DFT results

According to DFT-HSE06, lithium at the palladium position in tetragonal InPd2Y2 (No. 127) (1/12 substitution) has a substitutional energy of 1.92 eV. At the DFT-r2SCAN level, bismuth at the tellurium position in orthorhombic InSTe (No. 63) (1/12 substitution) shows a unit-cell parameter a of 3.999 Å, a length of lattice vector b of 14.41 Å, a cell length c of 5.615 Å, a mean dopant-site bond length (CN = 4) of 2.947 Å and an atomic volume change ΔΩ/Ω0 of 0.888 %. According to EV93, chromium at the molybdenum position in triclinic Mo2S4V (No. 2) (1/8 substitution) (remark: doubtful) has a DOS spin polarization near EF of -0.89 % and a net spin magnetisation per cell of 0.344 Bohr magnetons. According to DFT-HSE06, a neutral Cd vacancy (site 3 of 3) in Cd3HgTe4 (P3m1) (32-atom cell) (remark: doubtful: the moment doesn't fit the electron count, so bands are partly filled on this k-mesh) has a computed widest gap in the density of states around EF of 0.777 eV, a computed E_LUMO − E_HOMO of 0.000 eV, a net spin magnetisation per cell of 1 Bohr magnetons and a largest local spin magnetic moment μ_spin of 0.250 Bohr magnetons. In the lab, Cd0.75Hg0.25Te (alloy, F-43m) shows an optical gap of 1.15 eV (film, electrodeposited as x = 0.72, annealed at 300 C with Hg loss, optical absorption). According to DFT-r2SCAN, the (100) surface of beta-PbO2 (P42/mnm) (7.5 Å film) has a surface energy σ of 0.95 J m⁻². At the BLYP level, a neutral Y-on-Li antisite (site 2 of 2) in Li2YScSe4 (P2/m) (32-atom cell) shows a computed widest gap in the density of states around EF of 1.180 eV and a computed E_LUMO − E_HOMO of 0.000 eV. At the DFT-HSE06 level, the (001) surface of RhNi4Cu4 (I4/mmm) (7.0 Å film) shows an electronic density of states near the Fermi level (within about 0.2 eV) of 0.185 states/eV per atom and a largest local spin magnetic moment μ_spin of 0.951 Bohr magnetons. According to DFT-HSE06, a (100)-oriented surface of tetragonal BiNOTh2 (No. 119) (slab thickness = 8.1 Å) has a computed energy gap of 0.00 eV.